First-principles data

1. ordered GeTe0.75Se0.25 (space group R3m), I(Te) center: a hydrogen-like model (on r2SCAN+rVV10's band mass) (remark: a hydrogen-like estimate) donor level below the CBM (HSE06) 0.00 eV, deepest defect transition level measured from the nearer of the VBM and CBM (HSE06) 0.00 eV
2. ordered Sn0.875Ge0.125O2 (space group Immm), Cr(Sn) center: the study of a defect in HSE06 (in r2SCAN's lattice) donor level below the CBM (HSE06) 2.45 eV, EA − E_VBM of the defect (HSE06) 1.74 eV, deepest defect transition level measured from the nearer of the VBM and CBM (HSE06) 1.11 eV